DFT results

With DFT-PBEsol, we obtain for In2Ga3Al3N8 [Pm] (Pm order with 53% unlike pairs) an energy measured from that of the Pm ordering with an unlike-pair fraction of 60% of -0.335 meV/atom.